DFT results

When the reaction Si-C + CH3OH → Si-OCH3 + H-C of one molecule with one Si-C bond in CH2-bridged OSG (SiCOH) with CH2 at 25% of the bridging sites (modeled as Si32C16O48H32) (at one 1.86 Å Si–C linkage selected for a low-energy saddle point, target Si bonded to 3 O and 1 C, leaving C to 2 H and 2 Si, with Si–C–X angles of 110°, 110° and 112°) is calculated with r2SCAN+rVV10 (remark: the glass is a bond-switching model), the zero-point correction to the energy of the molecule beside the bond before it reacts (relative to the free gas and the empty glass) is 0.07 eV, the zero-point correction to the transition-state energy (relative to the free gas and the empty glass) is -0.08 eV and the zero-point correction to the reaction energy (from the free gas and the empty glass) is 0.08 eV.

When the reaction Si-C + CH3OH → Si-OCH3 + H-C of one molecule with one Si-C bond in amorphous SiBCN with 8% H (modelled as Si28B24N54C8H10) (at one 1.82 Å bond picked for a low transition state, with the attacked Si bonded to 3 N and 1 C, and the leaving C to 1 B and 2 Si at angles of 106° and 133° to the bond) is calculated with r2SCAN+rVV10 (remark: the glass is a bond-switching model; other bonds change too; this glass's gap and easiest reactions may be those of defects; counted from a lower form of the glass), the zero-point correction to the energy of the molecule beside the bond before it reacts (relative to the free gas and the empty glass) is 0.05 eV.

When the reaction As-Se + NH3 → As-NH2 + H-Se of one molecule with one As-Se bond in a-As2Se3 (for one representative 2.41 Å As–Se bond, attacked As coordinated by 3 Se, leaving Se by 2 As, As–Se–As angle 94°) is calculated with r2SCAN+rVV10 (remark: a learned potential made the glass; other bonds change too), the zero-point correction to the energy of the molecule beside the bond before it reacts (relative to the free gas and the empty glass) is 0.12 eV.

We ran r2SCAN+rVV10 on the reaction S-S + NH3 → S-NH2 + H-S of one molecule with one S-S bond in a-GeS2 (representative site, S–S bond 2.02 Å, attacked S bound to 1 S and 1 Ge, leaving S bound to 1 S and 1 Ge at 105° to the bond) (remark: a learned potential made the glass) and found that its zero-point correction to the energy of the molecule beside the bond before it reacts (relative to the free gas and the empty glass) is 0.06 eV and its zero-point correction to the reaction energy (from the free gas and the empty glass) is 0.00 eV.